DFT results

| Compound | Space group | Case | Functional | Remark | E<sub>form</sub> [eV atom⁻¹] |
|---|---|---|---|---|---|
| SbSeTe | C2/m | - | r2SCAN meta-GGA | - | -0.18 |
| Au<sub>2</sub>Ba<sub>2</sub>CdMg<sub>4</sub>Zn | P4mm | superlattice, 2/2 stacking | SevenNet-0 (machine-learned potential) | doubtful: it relaxed to a cell whose proportions differ from the given one's by over 8% | -0.42 |